Computed values

[r2SCAN+rVV10] α-PbO2-type TiO2 with 2 Zn for Ti and 4 Sb for Ti in 12 formula units, lowest arrangement found, stress-free, space group P1 (remark: not checked against measurements; the α-PbO2-type cell's phonons weren't tested): mean Sb–X distance (X = bonded atom) = 1.985 Å, effective CN of Sb atoms = 6, mean Ti–X distance (X = bonded atom) = 1.938 Å, effective CN of Ti atoms = 5.4, mean Zn–X distance (X = bonded atom) = 2.075 Å, effective CN of Zn atoms = 5.6